Computed values

crystal  system  functional  minimum adsorbate–surface Pt–Si distance [Å]  shortest Pt-Pt bond length at the adsorbate/surface interface [Å]  largest Pt-C bond length inside the adsorbate [Å]  r_max(C–C), adsorbate-internal bonds [Å]
Pt(cod) adsorbed on Si-terminated PtSi(011) (axes b < a < c)  cod: 1,5-cyclooctadiene  rev-vdW-DF2  2.35  2.80  2.25  1.55